First-principles data

non-crystalline SiO2 with 4.1 surface OH groups per square nanometer, tetrakis(dimethylamido)hafnium adsorbed on a full inhibitor layer of butyl(dimethylamino)dimethylsilane (bound by SiMe2(nBu)(NMe2) + H* → SiC6H15* + C2H7N; 2.1 per nm²), supercell area 1.45 nm², p_gas = 10 Pa by transition-state theory on r2SCAN+rVV10 (remark: not checked against measurements; one patch of a glass that a learned potential made; the slab has a lower form; with estimated vibrations) -> log10 of the fractional coverage of physisorbed or chemisorbed intact molecules in equilibrium with the gas at 250 °C, not counting reactions -8.1